{"compound": "OH-terminated m-ZrO2(-111) (4.5 bridging OH nm⁻²)", "system": "surface O atom (bonded to H and Zr, and to Al of the adsorbate; 0.8 Å above the adsorbate-free surface's top heavy atom) beside intact adsorbed AlCl3, surface coverage 0.75 nm⁻²", "method": "HSE06 ΔSCF on r2SCAN+rVV10 geometries", "remark": "its lab check passed, but had no case like this; a bond of the surface opens", "BE(O 1s) relative to E_vac of the surface prior to adsorption (single-line experimental calibration) [eV]": 536.80, "O 1s BE shift from the substrate signal [eV]": 2.17}
{"compound": "In-Ga-Zn oxide (amorphous, 2:1:3 metal atomic ratio)", "system": "O atom (bonded to 1 In, 1 Ga and 2 Zn; 3.15 Å from the defect) at an O vacancy holding one H (charge -1; as H on metal; the missing O was bonded to 2 In and 1 Ga; nearest metals In at 1.9 Å, Ga at 1.9 Å, In at 2.4 Å, Zn at 2.6 Å and Zn at 3.3 Å)", "method": "DFT-r2SCAN", "remark": "not checked against measurements; a learned potential made the glass; it may ionize in a larger cell; metals trap two of the electrons, and in HSE06 such forms are almost never as stable as charge +1; without the cell's charged background, about 0.2 eV higher per unit of positive charge; with the core hole its sign may differ", "initial-state ΔBE(O 1s) vs. the O mean in the defect-free film [eV]": -0.07, "initial-state contribution to the O 1s binding energy shift, referenced to the same atom with no defect present [eV]": -0.18}
{"compound": "HfO2(-111) (monoclinic, hydroxylated, terminal OH 2.3/nm², bridging OH 2.3/nm²)", "system": "band of the Hf-O stretch of O bonded to two Hf (mixed with the antisymmetric Hf-O stretch of O bonded to four Hf; one mode per cell) at the reacting site after the step O-H* + Hf(OMe)4 → O-Hf(OMe)3* + MeOH, 1.3 nm² surface cell", "method": "DFT-PBEsol", "remark": "such values missed their lab check in r2SCAN+rVV10; the product may have lower forms", "wave number (harmonic) [cm-1]": 530}
{"compound": "(101) surface of α-cristobalite SiO2 with 4.9 Q³ silanols/nm²", "system": "band of the antisymmetric Mo-Cl stretch of Cl bonded to Mo (the higher in wavenumber of 2 such; one mode per cell) at the reacting site before the step O-MoCl4* + AlEt3 → O-MoEtCl3* + AlEt2Cl (earlier: MoCl5 binds at O-H and loses Cl as HCl), 1.6 nm² surface cell", "method": "r2SCAN+rVV10", "remark": "not checked against measurements", "integrated IR absorption intensity per cell, polarised along the surface normal [km/mol]": 0.3}
{"compound": "corundum (aluminum oxide)", "system": "calcium–fluorine defect pair (Ca_Al–F_O), charge +2, spin 1, about C1 symmetry, nucleus: O with 4 Al at 1.88 to 2.15 Å and 1 O at 2.13 Å, with the most spin", "method": "PBEsol on HSE06 geometries", "¹⁷O A_iso [MHz]": -17.0, "A_dip(¹⁷O) (A∥ = A_iso + 2A_dip) [MHz]": -30.9, "¹⁷O nuclear quadrupole coupling e²Qq/h [MHz]": -5.97, "N↑ − N↓ in the atom's Voronoi cell [electrons]": 0.385}
{"compound": "InAlP2", "space_group": "P-4m2", "system": "vanadium (V, which isn't a vacancy) on Al's site", "method": "DFT-HSE06", "remark": "less sure for a partly filled d or f shell; this method missed its lab check", "acceptor level (0/−1) above Ev [eV]": 1.54, "acceptor level (0/−1) below Ec [eV]": 0.73}
{"compound": "Si27C18O45H54 model of porous organosilicate glass (SiCOH) with two methyls for every three silicon atoms", "system": "reaction Si-O + CH3OH → Si-OCH3 + H-O of one molecule with one Si-O bond, minimum from a search over such bonds", "method": "PBE0-D3(BJ) on r2SCAN+rVV10 geometries", "remark": "barely checked against measurements; the glass is a bond-switching model; probably about 0.2 eV too low, to judge by coupled cluster on molecules", "relative TS energy ΔETS (w.r.t. the gas-phase reactant and guest-free glass) [eV]": 0.84}
{"compound": "Si0.5Ge0.5(100)-(2×1), with one H on each dimer atom", "system": "reaction Si-H* + SiCl4 → Si-SiCl3* + HCl (ligand exchange on a hydrogen-ended surface), 1.22 nm² cell", "method": "r2SCAN+rVV10", "remark": "not checked against measurements; one random arrangement of the alloy", "forward reaction barrier from the adsorbed state [eV]": 1.97, "ΔETS with reactants at infinite separation as reference [eV]": 1.66, "reverse barrier from the adsorbed products [eV]": 1.39, "energetic span of the reaction path, desorption included (largest rise from any state to a later one) [eV]": 1.97}